| Formula | Space group | System | Theory | Electron effective mass [m_e] |
|---|---|---|---|---|
| GeSiN2O | P21 | - | PBE | 0.43 |
| B1 magnesium sulphide | - | biaxial ε∥ = +2.25%, (111) plane | PBE+D3(BJ) | 0.35 |
| cubic magnesium tin aluminum oxide MgSnAl4O8 | F-43m | - | PBE+D3 | 2.87 |
| trigonal Al3AsSb2 | P3m1 | - | PBE | 0.10 |